First-principles data

Sr4Sb2N (I4/mmm), (100) surface, 7.5 Å film | r²SCAN | mean nearest-neighbour distance 2.828 Å | separation of the film's two opposite outermost atomic planes 5.295 Å | shortest interatomic distance 2.505 Å
La3Pt2Cu4, (001) film, about 8 Å thick ({10-11} on the underlying hexagonal axes) | HSE | workfunction 3.1 eV
SrMg2PtGe (I4mm), (100) surface, 6.6 Å film | GGA-PBEsol | mean density of states in a window of roughly ±0.2 eV centred on EF 0.557 states/eV per atom
BPt2 (010) (Pnnm), 13.9 Å thick film | GGA-PBEsol | workfunction 5.1 eV
In2Pd2Sc (P-3m1), Sc_In^{0} center, 30-atom supercell, referenced to the pure elements | DFT-LDA (remark: doubtful: it includes the strain energy of another functional's geometry) | formation energy -0.3 eV
Ni4PdSc (F-43m), Pd_Ni^{0} center, 24-atom supercell, referenced to the pure elements | TM (remark: doubtful: it includes the strain energy of another functional's geometry) | formation energy 0.1 eV
CGaNb2 MAX phase, Hf_Nb center, on 1 of 16 sublattice sites | OFR2 | mean density of states in a window of roughly ±0.4 eV centred on EF 0.405 states/eV per atom
La3Pd2Ag (R-3c), (11-20) surface, 11.5 Å film | r²SCAN | theoretical Eg 0.0 eV